Simulation summary

Crystal & Symmetry & System & Theory & Remark & Result \\
\hline
gas-phase reaction Hf(MeCp)(NEtMe)3 → Hf(MeCp)(NEtMe)2 + NEtMe & - & - & a collision-limit estimate on ωB97M(2)//PBE0-D3(BJ) & not checked against measurements & upper-bound log10 k(p→∞) at 200 °C, with k in s⁻¹ -21.2; upper-bound log10 k(p→∞) at 300 °C, with k in s⁻¹ -13.9; upper-bound log10 k(p→∞) at 400 °C, with k in s⁻¹ -8.8 \\
gas-phase DEA reaction ZrFCl$_2$ + e⁻ → ZrFCl + Cl⁻ & - & - & PBE0-D3(BJ)//ωB97X-D3(BJ) & not checked against measurements & minimum energy thermochemically required for the reaction at 0 K 1.77 eV \\
SiCl$_4$ on free-standing monolayer MoS$_2$ with 1/16 of the top-layer S atoms removed & - & intact molecule, surface coverage 0.72 nm^-2 & RPBE-D3//r2SCAN+rVV10 & not checked against measurements & binding energy to the surface (negative if bound) -0.48 eV \\
Cl in place of one Si atom 1.4 Å below the Si-terminated NiSi2(111) surface & - & Cl relaxes off the site & r2SCAN+rVV10 on rescaled rev-vdW-DF2 geometries & the same calculation in rev-vdW-DF2 missed its lab check on pure metals; metastable, as the impurity lies over 1 eV lower away from the site & E$_f$(Cl_Si) vs. HCl(g) − 0.5 H$_2$(g) and solid Si 3.39 eV; solute segregation energy (zero at the corresponding site 4.6 Å deep, negative where this site is more stable) -0.09 eV \\
loss of the N(CH$_3$)$_2$ ligand from Al(N(CH$_3$)$_2$)(C$_2$H$_5$)$_2$* to form Al(C$_2$H$_5$)$_2$* and N(CH$_3$)$_2$* on the Al-terminated (110) surface of Al$_3$Ti & - & - & rev-vdW-DF2 & this method puts whole depositions too far uphill & ΔE$_{rxn}$ (species adsorbed separately) 0.04 eV \\
gas-phase reaction GeF4(NH3) → GeF4 + NH3 & - & - & a collision-limit estimate on ωB97M(2)//PBE0-D3(BJ) & not checked against measurements & upper-bound log10 k(p→∞) at 200 °C, with k in s⁻¹ 9.6; upper-bound log10 k(p→∞) at 300 °C, with k in s⁻¹ 10.9; upper-bound log10 k(p→∞) at 400 °C, with k in s⁻¹ 11.8 \\
wurtzite GaN containing 16.7 at.% yttrium relative to total cations & - & (0001) layer biaxially strained by +2%, one Ga$_{40}$Y$_8$N$_{48}$ quasirandom cell, no configurational averaging & r2SCAN+rVV10 & not checked against measurements & thickness-extensional coupling factor squared, k_t² 9.0 % \\
[In(C$_7$H$_6$N$_2$)(H$_2$O)$_5$]3+ in water & - & octahedral, singlet, ligand bound by 1 ring N, protonated at ring N; ligand, in any protonation state: benzimidazole & B3LYP-D4/C-PCM with no outer waters & - & In–N(ring) bond length 2.158 Å; shortest In–OH2 bond length 2.215 Å; longest In–water bond distance 2.223 Å \\
amorphous-phase Ga$_2$O$_3$ & - & O atom (of a hydroxyl; neighbours Ga at 1.93 Å (which has 5 O), Ga at 1.96 Å (5 O); H at 0.981 Å; 0.98 Å from the defect) at interstitial H (charge -1; as a hydroxyl; nearest metals Ga at 2.4 Å, Ga at 2.5 Å, Ga at 2.5 Å, Ga at 2.6 Å and Ga at 2.7 Å) & LAK on r2SCAN geometries & such values missed their lab check; a learned potential made the glass; metals trap two of the electrons, and in HSE06 such forms are almost never as stable as charge +1; includes a lasting rearrangement of the glass & ¹⁷O quadrupole coupling C_Q (eQV_zz/h) 4.50 MHz; asymmetry parameter η of the electric field gradient tensor 0.69 \\
Y/V co-substituted Pca2₁ ZrO$_2$ (Y on 3.12% of cation sites, V on 3.12% of cation sites) & - & at zero stress, single quasirandom Zr$_{30}$YVO$_{64}$ supercell without domain walls, tensor axes: 1 long axis, 3 along P (P = 0 in fluorite) & HSE & not checked against measurements & stiffness tensor element c$_{11}$ 291 GPa; stiffness tensor element c$_{22}$ 383 GPa; stiffness tensor element c$_{33}$ 380 GPa; stiffness tensor element c$_{23}$ 126 GPa; stiffness tensor element c$_{13}$ 84 GPa; stiffness tensor element c$_{12}$ 113 GPa \\
complex formation equilibrium [Ru(C$_2$H$_7$NO)(H$_2$O)$_4$]³⁺ + C$_2$H$_7$NO ⇄ [Ru(C$_2$H$_7$NO)$_2$(H$_2$O)$_2$]³⁺ + 2 H$_2$O in aqueous medium & - & ligand, in any protonation state: ethanolamine & ωB97M-V/SMD//B3LYP-D4 with no outer waters & this method missed its lab check; the method's mean absolute error on like measurements is 8.1 log units & log K for binding at 25 °C 13.8; standard Gibbs free energy of reaction at 25 °C -78.5 kJ/mol \\
non-crystalline In–Ga–Zn oxide with [In]:[Ga]:[Zn] = 2:2:1 & - & O atom (of a hydroxyl; neighbours Ga at 1.96 Å (which has 5 O), In at 2.37 Å (5 O), In at 2.40 Å (6 O); H at 0.976 Å; 0.98 Å from the defect) at interstitial H (charge +1; as a hydroxyl; nearest metals Ga at 2.4 Å, In at 2.6 Å, In at 2.7 Å, In at 3.0 Å and Ga at 3.3 Å) & r2SCAN with half a core hole & such values missed their lab check; a learned potential made the glass; includes a lasting rearrangement of the glass & O K-edge absorption onset shift relative to the same atom without the defect 1.96 eV; shift in the center of gravity of the O K-edge absorption relative to the same atom without the defect 1.20 eV \\
gaseous PbH4 & - & name: lead tetrahydride & ωB97M-V without VV10//ωB97X-D3(BJ) & - & electric dipole moment 0.00 D \\
monoclinic HfO2 & P21/c & Re on Hf's site, net spin 0 μB at charge +3 and 1 μB at charge +2 & HISS & the host also self-traps holes; such values missed their lab check & classical (Franck-Condon) emission energy for radiative hole capture at charge +2 0.47 eV; E$_{abs}$ for hole photoemission to the valence band from q = +3 (vertical) 2.45 eV \\
Ru(0001)-(2×2) with 0.25 ML of O in hcp sites & - & I atom (bonded to Ti, and to 3 Ru of the surface; one of 2 alike) of intact adsorbed TiI4, 0.99 nm⁻² coverage & r2SCAN on r2SCAN+rVV10 geometries & partly dissociated, with a bond stretched by over 18%; at best metastable, as a reacted form is lower; a bond of the surface opens & Bader charge on I in the ground state -0.25 e; atoms-in-molecules (AIM) charge on I with the core vacancy present and its charge counted 0.04 e; extra electrons in the adsorbate's Bader volumes with the core hole relative to the ground state (overestimate of charge transfer) 0.82; range of initial-state I 3d5/2 core-level shifts among like atoms (max − min) 0.12 eV \\
one Zr atom on a free-standing 1H-MoS$_2$ sheet missing one complete MoS_6 trigonal prism & - & - & HSE06+rVV10 on r2SCAN+rVV10 geometries & the same calculation in r2SCAN+rVV10 missed its lab check; the empty opening is metastable & −ΔE$_{ads}$ at the most stable site, relative to the free atom 8.59 eV; ΔE at the most stable site, relative to an adatom on the defect-free sheet -5.46 eV \\
bare (110) face of NiAl & - & F atom (bonded to 2 Al of the surface) of reacted CF2 (split into CF (on Al and Ni) and F (on Al)), 1.08 nm⁻² coverage & r2SCAN ΔSCF on r2SCAN+rVV10 geometries & its lab check passed, but had no case like this; other products may be lower & F 1s BE (vs. E$_F$, one-point calibration to experiment) 684.82 eV \\
Al adatom on Au-terminated fluorite AuAl2(100) & - & most stable termination, unreconstructed & RPBE & the same calculation in r2SCAN missed its lab check on pure metals' adatoms; its lowest form is 2 × Al vacancy plus 3 × Al adatom; may not be converged with the cell's size; this ideal face wouldn't be stable in equilibrium & energy barrier to migration 0.67 eV; saddle-point energy relative to the unreconstructed defect 0.13 eV \\
polar orthorhombic (Pca21) ZrO2 & - & (101) film at 0% biaxial strain & r2SCAN+rVV10 & - & mean Z* of Zr 5.38 e; mean Z* of O -2.69 e \\
pristine W(110) & - & tetrakis(dimethylamido)hafnium adsorbed on a full inhibitor layer of 1,3-dimethylimidazol-2-ylidene (bound by IMe → C5H7N2* + ½ H2; 3.4 per nm²), less one molecule per cell,, 1.48 nm² supercell & transition-state theory on optB88-vdW//r2SCAN+rVV10 & not checked against measurements; with estimated vibrations & Arrhenius parameter E$_a$ of molecular desorption at 250 °C 1.06 eV; log10 of the molecular desorption rate constant in s⁻¹ at 150 °C 6.4; log10 of the molecular desorption rate constant in s⁻¹ at 250 °C 8.8; log10 of the molecular desorption rate constant in s⁻¹ at 350 °C 10.5 \\
wurtzite-type Al$_{0.75}$Sc$_{0.25}$N substituted with zinc on 6.25% of the cation sites and compensating nitrogen vacancies on 2.08% of the nitrogen sites & - & no applied stress, one quasirandom Al$_{33}$Sc$_{12}$Zn$_3$N$_{47}$ supercell, single-domain homogeneous reversal by way of the h-BN-type structure & r2SCAN+rVV10 & this method missed its lab check; real films switch at far lower fields & intrinsic coercive field for forward switching, from the steepest slope of the energy path 17.1 MV/cm; backward-switching intrinsic E$_c$, from the steepest gradient of the energy–polarization path 16.3 MV/cm \\
rock-salt AlN co-doped with 4.17 at.% Mg and 2.08 at.% V (cation basis) & - & zero pressure, one Al$_{45}$Mg$_2$VN$_{48}$ SQS & r2SCAN+rVV10 & not checked against measurements & a lattice parameter 4.048 Å \\
amorphous form of AlOF & - & ligand transfer F* + Sn(acac)2 → acac* + SnF(acac), which hands acac to a top Al atom (originally bonded to 4 F and 2 O), 1.39 nm² surface cell & rev-vdW-DF2//r2SCAN+rVV10 & r2SCAN+rVV10 missed its lab check on barriers; a lower path may exist; crowded by its periodic images; one site of one small amorphous model; the saddle covers only part of the step; the saddle may be that of another motion; the starting site has a lower form & intrinsic activation energy (relative to the adsorbed reactant) 2.09 eV; E$_{TS}$ relative to the separated reactants 0.47 eV; reverse barrier from an intermediate 0.38 eV \\
wurtzite Al0.75Sc0.25N with Gd on 12.5% of the cation sites & - & stress-free, one quasi-random Al30Sc12Gd6N48 cell & r²SCAN & - & static dielectric constant perpendicular to c at fixed strain 10.22; low-frequency dielectric constant for E ∥ c, clamped cell 14.28 \\